CaZr<sub>2</sub>Rh<sub>3</sub> [P4/mmm] by DFT-r2SCAN → mean Bader basin volume (Ca) 13.7 Å³, mean Bader basin volume (Zr) 13.1 Å³, mean Bader basin volume (Rh) 24.2 Å³
SrY<sub>2</sub>Ni<sub>9</sub> [R-3m] by DFT-r2SCAN → mean Bader basin volume (Sr) 15.7 Å³, mean Bader basin volume (Y) 14.5 Å³, mean Bader basin volume (Ni) 14.4 Å³
TiW<sub>3</sub> [Immm] by DFT-r2SCAN → mean Bader basin volume (Ti) 9.6 Å³, mean Bader basin volume (W) 17.9 Å³
AlB2-type VB2 [P6/mmm] by DFT-r2SCAN → mean Bader basin volume (V) 8.0 Å³, mean Bader basin volume (B) 7.7 Å³
Cs2Cu2TiSe4 [P42/mcm] by r2SCAN+rVV10 → mean Bader basin volume (Cs) 34.7 Å³, mean Bader basin volume (Cu) 15.3 Å³, mean Bader basin volume (Ti) 10.5 Å³, mean Bader basin volume (Se) 32.8 Å³
LiMgAs [F-43m] by DFT-r2SCAN → mean Bader basin volume (Li) 3.7 Å³, mean Bader basin volume (Mg) 7.0 Å³, mean Bader basin volume (As) 47.8 Å³
Rb<sub>2</sub>OsBr<sub>4</sub>Cl<sub>2</sub> [C2/m] by r2SCAN+rVV10 → mean Bader basin volume (Rb) 27.6 Å³, mean Bader basin volume (Os) 14.8 Å³, mean Bader basin volume (Br) 35.0 Å³, mean Bader basin volume (Cl) 28.7 Å³
La<sub>2</sub>SI<sub>2</sub> [R-3m] by r2SCAN+rVV10 → mean Bader basin volume (La) 23.7 Å³, mean Bader basin volume (S) 28.2 Å³, mean Bader basin volume (I) 47.1 Å³
Sr<sub>3</sub>Ca<sub>2</sub>Al<sub>5</sub>Sn [P-6m2] by DFT-r2SCAN → mean Bader basin volume (Sr) 20.9 Å³, mean Bader basin volume (Ca) 18.4 Å³, mean Bader basin volume (Al) 28.7 Å³, mean Bader basin volume (Sn) 61.4 Å³
Ti<sub>3</sub>Te<sub>2</sub>Se<sub>2</sub> [C2/m] by DFT-r2SCAN → mean Bader basin volume (Ti) 11.3 Å³, mean Bader basin volume (Te) 33.7 Å³, mean Bader basin volume (Se) 29.1 Å³
Cd<sub>4</sub>Te<sub>2</sub>SeS [I-42m] by r2SCAN+rVV10 → mean Bader basin volume (Cd) 22.9 Å³, mean Bader basin volume (Te) 42.9 Å³, mean Bader basin volume (Se) 35.4 Å³, mean Bader basin volume (S) 30.8 Å³
Sc<sub>6</sub>As<sub>3</sub>PS<sub>2</sub> [C2/m] by DFT-r2SCAN → mean Bader basin volume (Sc) 10.8 Å³, mean Bader basin volume (As) 28.9 Å³, mean Bader basin volume (P) 27.7 Å³, mean Bader basin volume (S) 26.0 Å³
Rh<sub>2</sub>Ga<sub>2</sub>Ge [P-3m1] by DFT-r2SCAN → mean Bader basin volume (Rh) 17.5 Å³, mean Bader basin volume (Ga) 14.2 Å³, mean Bader basin volume (Ge) 14.2 Å³
VMo<sub>15</sub> [Cmmm] by DFT-r2SCAN → mean Bader basin volume (V) 10.8 Å³, mean Bader basin volume (Mo) 15.8 Å³
Y<sub>2</sub>Ru [P-62m] by DFT-r2SCAN → mean Bader basin volume (Y) 17.7 Å³, mean Bader basin volume (Ru) 36.2 Å³
SrMnAsO<sub>6</sub> [P312] by r2SCAN+U → mean Bader basin volume (Sr) 17.5 Å³, mean Bader basin volume (Mn) 6.5 Å³, mean Bader basin volume (As) 5.8 Å³, mean Bader basin volume (O) 14.0 Å³
Ca<sub>2</sub>LaNbO<sub>6</sub> [Pc] by DFT-r2SCAN → mean Bader basin volume (Ca) 11.7 Å³, mean Bader basin volume (La) 18.3 Å³, mean Bader basin volume (Nb) 8.8 Å³, mean Bader basin volume (O) 14.3 Å³
Pd<sub>8</sub>Al<sub>2</sub>Sb [Imm2] by DFT-r2SCAN → mean Bader basin volume (Pd) 17.7 Å³, mean Bader basin volume (Al) 6.6 Å³, mean Bader basin volume (Sb) 16.5 Å³
La<sub>5</sub>Ge<sub>3</sub> [P6<sub>3</sub>/mcm] by DFT-r2SCAN → mean Bader basin volume (La) 27.2 Å³, mean Bader basin volume (Ge) 35.5 Å³
CaPt<sub>2</sub>GaGe [P4/nmm] by DFT-r2SCAN → mean Bader basin volume (Ca) 13.4 Å³, mean Bader basin volume (Pt) 24.5 Å³, mean Bader basin volume (Ga) 14.6 Å³, mean Bader basin volume (Ge) 16.1 Å³
Rb<sub>2</sub>EuMgBi<sub>2</sub> [P-4m2] by r2SCAN+rVV10 → mean Bader basin volume (Rb) 33.9 Å³, mean Bader basin volume (Eu) 24.3 Å³, mean Bader basin volume (Mg) 11.8 Å³, mean Bader basin volume (Bi) 67.2 Å³
CsAgTiO3 [C2/c] by DFT-r2SCAN → mean Bader basin volume (Cs) 34.9 Å³, mean Bader basin volume (Ag) 22.3 Å³, mean Bader basin volume (Ti) 7.8 Å³, mean Bader basin volume (O) 16.1 Å³
Sc<sub>3</sub>PdSi<sub>2</sub> [Pnma] by DFT-r2SCAN → mean Bader basin volume (Sc) 12.1 Å³, mean Bader basin volume (Pd) 22.8 Å³, mean Bader basin volume (Si) 27.3 Å³
HfRhPtIn [I-4m2] by DFT-r2SCAN → mean Bader basin volume (Hf) 12.7 Å³, mean Bader basin volume (Rh) 18.5 Å³, mean Bader basin volume (Pt) 21.3 Å³, mean Bader basin volume (In) 15.5 Å³
Hf4CNS2 [P-3m1] by DFT-r2SCAN → mean Bader basin volume (Hf) 12.4 Å³, mean Bader basin volume (C) 14.2 Å³, mean Bader basin volume (N) 12.3 Å³, mean Bader basin volume (S) 20.4 Å³
LaZn<sub>3</sub> [R-3m] by DFT-r2SCAN → mean Bader basin volume (La) 23.2 Å³, mean Bader basin volume (Zn) 18.2 Å³
La3InSb [Fmmm] by r2SCAN+rVV10 → mean Bader basin volume (La) 27.6 Å³, mean Bader basin volume (In) 38.7 Å³, mean Bader basin volume (Sb) 38.3 Å³
Pb<sub>7</sub>SnTe<sub>8</sub> [Fm-3m] by r2SCAN+rVV10 → mean Bader basin volume (Pb) 27.6 Å³, mean Bader basin volume (Sn) 26.4 Å³, mean Bader basin volume (Te) 40.3 Å³
K<sub>4</sub>Na<sub>2</sub>BiSb [P-6m2] by r2SCAN+rVV10 → mean Bader basin volume (K) 26.5 Å³, mean Bader basin volume (Na) 14.3 Å³, mean Bader basin volume (Bi) 85.0 Å³, mean Bader basin volume (Sb) 82.3 Å³
Y2MnRu3 [P63/mmc] by DFT-r2SCAN → mean Bader basin volume (Y) 14.8 Å³, mean Bader basin volume (Mn) 14.3 Å³, mean Bader basin volume (Ru) 21.1 Å³
Na<sub>3</sub>(CO<sub>3</sub>)<sub>2</sub> [Pnnm] by DFT-r2SCAN → mean Bader basin volume (Na) 8.6 Å³, mean Bader basin volume (C) 2.8 Å³, mean Bader basin volume (O) 17.1 Å³
TaNi<sub>3</sub>Zn<sub>2</sub> [P4/mmm] by DFT-r2SCAN → mean Bader basin volume (Ta) 14.1 Å³, mean Bader basin volume (Ni) 12.6 Å³, mean Bader basin volume (Zn) 11.2 Å³